crystal, system, functional, remark, log₁₀ of the barrier-crossing rate (s⁻¹ per free site) from the gas phase at 25 °C and 1 Torr, log₁₀ of the barrier-crossing rate (s⁻¹ per free site) from the gas phase at 250 °C and 1 Torr, log₁₀ of the barrier-crossing rate (s⁻¹ per free site) from the gas phase at 600 °C and 1 Torr, log base 10 of the per-second reaction rate constant of the adsorbed species at 25 °C, log base 10 of the per-second reaction rate constant of the adsorbed species at 250 °C, log base 10 of the per-second reaction rate constant of the adsorbed species at 600 °C
α-cristobalite SiO₂(101) surface with 4.9 single silanols/nm², "etch step (*O)SiF(CH3)2 + H2O(g) → *OH + SiF(CH3)2(OH)(g) (H2O breaking the last Si-O back bond), 1.63 nm² cell", transition-state theory on HSE06-D3(BJ)//r2SCAN+rVV10 with a CCSD(T) cluster correction, r2SCAN+rVV10 missed its lab check on barriers, -16.9, -8.9, -4.6, -16.2, -4.1, 2.3